First-principles data

1. Ba2SrTi3O9 (Pmm2), +1% uniaxial strain along [100]: DFT (r2SCAN) lattice parameter a 3.999 Å, lattice parameter b 11.85 Å, lattice constant c 4.004 Å, density ρ 5.686 g/cm3, avg. NN distance rNN 2.094 Å, shortest Ba–neighbor distance in the first coordination shell 2.792 Å
2. Mg3Cd3Zn2S8 (C2/m): DFT (PBE) shortest Zn–neighbor distance in the first coordination shell 2.543 Å, first-shell Zn bond distance (max.) 2.649 Å
3. CdZnO2 (P3m1): SevenNet-0 (machine-learned potential) atomic volume 14.6 A^3/atom
4. RhAuBi4 (I422): MACE-MPA-0 (machine-learned potential) compression modulus 71 GPa